DFT results

When MgCdZn2Se2S2 [Cm] is calculated with r²SCAN, the E_f is -1.0 eV atom⁻¹.
We ran r2SCAN+D3(BJ) on CTe2 [Pnma] and found that its cell volume per atom is 35 Å³/atom.
We ran GGA-PBEsol on tetragonal SiNbO4 [I-4m2] and found that its D(E) averaged from about 0.2 eV below to about 0.2 eV above E_F is 0.564 states/eV per atom.
We ran HSEsol on trigonal V2C [P-3m1] and found that its calculated bandgap is 0.0 eV. Measurements on VC0.5 (alloy, orthorhombic, Pbcn) find a band gap of 0 eV (a metal, no gap).
We ran MACE-MPA-0 (machine-learned potential) on tetragonal FeNi4 [I4/m] and found that its lowest q = 0 optical phonon frequency ν_opt (minus sign if imaginary) is 175.7 cm^-1.
We ran HSE on monoclinic Rb2BaCd2S4 [C2/m] (remark: doubtful) and found that its hole eff. mass (directional harmonic avg.) is 1.319 m_0.
When Ba2ZnBi2 [Cmc21] is calculated with GGA-PBEsol, the calculated bandgap is 0.0 eV.
We ran HSE on Sc2RuCu [Fm-3m] and found that its elastic stiffness coefficient c44 is 55.26 GPa, its Poisson's ratio (Hill) is 0.319, its longitudinal sound velocity v_l (polycrystalline) is 5.464 km/s, its transverse sound velocity v_t of the polycrystalline aggregate is 2.816 km/s and its Debye temperature from elastic constants is 367.8 K.
When hexagonal Ti3Zr3VBi2 [P-62m] is calculated with HSE12, the D(E) averaged from about 0.2 eV below to about 0.2 eV above E_F is 0.380 states/eV per atom.
When orthorhombic Zr3AlN [Cmcm] (+1.5% strain applied along the [001] axis) is calculated with r²SCAN, the cell volume per atom is 18 Å³/atom.
We ran HSE on trigonal Ta2WMoN4 [P3m1] and found that its calculated bandgap is 0.0 eV.
We ran HSE on B2 MoW [Pm-3m] and found that its calculated bandgap is 0.0 eV.
We ran HSE on MgLa2Zn3 [P4/mmm] (remark: doubtful: it includes the strain energy of another functional's geometry) and found that its E_f is -0.2 eV atom⁻¹.
We ran r²SCAN on rhombohedral MoCo5Al2 [R-3m] (remark: doubtful) and found that its calculated bandgap is 0.0 eV.
We ran HISS on monoclinic HgCd3SeTe3 [Cm] and found that its calculated bandgap is 1.2 eV.
We ran HSE on cubic perovskite KCdF3 (using the RbCdF3 cell parameters) and found that its calculated minimum direct band gap is 6.718 eV and its median of the energy distribution of optical transitions is 16.09 eV.
When Li4Ge2S5O [Cm] is calculated with r²SCAN, the electron effective mass m* is 0.42 m_0.
When HfZrTa2NbC5 [Imm2] is calculated with PET-OMAD-S (machine-learned potential), the cell volume per atom is 11 Å³/atom.
We ran r²SCAN on SnGe4Se5 [Immm] (+2% uniaxial strain along [001], other dimensions held) and found that its mean nearest-neighbor separation is 2.796 Å, its shortest center-to-vertex distance in the Se coordination polyhedron is 2.772 Å and its longest Se–X distance (X = first-shell neighbor) is 2.999 Å.
When orthorhombic Mg2AlSi2 [Immm] (-1.6% strain applied along the [010] axis) is calculated with r²SCAN, the D(E) averaged from about 0.2 eV below to about 0.2 eV above E_F is 0.319 states/eV per atom, the ΔE vs. the undeformed cell is 3.116 meV atom⁻¹ and the σ_uniaxial (tensile > 0) is -3.428 GPa.
When L12 PtNi3 [Pm-3m] (+3.6% shear strain between [110] and [001]) is calculated with MEAM (force field), the ΔE vs. the undeformed cell is 5.511 meV atom⁻¹ and the shear stress is 4.104 GPa.
We ran HSE on monoclinic Pt4BSi [C2/m] and found that its calculated bandgap is 0.0 eV.
When δ-AuSn (+1.5% uniaxial deformation along [0001], cell otherwise fixed) is calculated with GGA-PBEsol, the D(E) averaged from about 0.2 eV below to about 0.2 eV above E_F is 0.333 states/eV per atom, the average band velocity magnitude at E_F is 11.52 10⁵ m/s and the σ_uniaxial (tensile > 0) is 2.394 GPa.
We ran PBEsol+SOC on cubic TaRu3 [Pm-3m] (using the VRu3 cell parameters) and found that its calculated bandgap is 0.0 eV.